Calculated properties

When Ba4Zr4O11 (space group Amm2) is calculated with r2SCAN, the ρ_calc is 6.082 g/cm^3, the avg. NN distance r_NN is 2.269 Å, the lattice parameter a is 8.410 Å, the unit-cell edge length b is 8.410 Å, the unit-cell edge length c is 8.416 Å and the mean first-shell distance ⟨R⟩ for the Ba site is 2.954 Å. When Sc2Pt9Ga (space group P4/mmm) is calculated with LDA, the enthalpy of formation is -0.9 eV atom⁻¹. We ran HSEsol on Al2CuPt2MnTi2 (space group P-4m2) and found that its volume per atom is 14 Å3/atom. We ran SevenNet-l3i5 (machine-learned potential) on CuNi5 (space group P-6m2) (-1.5% biaxial strain in the (0001) plane) and found that its volume per atom is 11 Å3/atom. When MoHfS2Te2 (space group P3m1) is calculated with SevenNet-0 (machine-learned potential) (remark: doubtful: it includes the strain energy of another functional's geometry), the enthalpy of formation is -0.8 eV atom⁻¹. We ran r2SCAN on EuIn2 (space group Imma) and found that its bulk modulus B is 42 GPa. When NbLaPb2O6 (space group C2/m) is calculated with vdW-DF-cx, the computed minimum direct energy gap is 1.983 eV. When Zn6SSe2Te3 (space group Pm) (-3% biaxial strain in the (001) plane) is calculated with PBEsol, the electron effective mass m* is 0.11 m0. When Sr2NiO3Cl (space group P4/nmm) is calculated with PBEsol, the C13 is 39.34 GPa, the C33 is 56.55 GPa, the C44 is 40.66 GPa, the maximum atom-resolved spin moment is 0.625 μB, the Poisson's ratio (Voigt–Reuss–Hill average) is 0.230 and the aggregate compressional wave velocity V_P is 4.889 km s⁻¹. We ran OFR2 on PtLi2Cl6 (space group Fm-3m) and found that its m_h* (harmonic average over directions) is 2.061 m0. We ran LDA on BiGaSe2Te (space group P3m1) and found that its volume per atom is 25 Å3/atom. When InAuPd4 (space group C2/m) (+1.6% biaxial strain in the (001) plane) is calculated with r2SCAN, the first-shell In bond distance (max.) is 2.863 Å and the out-of-plane strain normal to (001) is -2.114 %.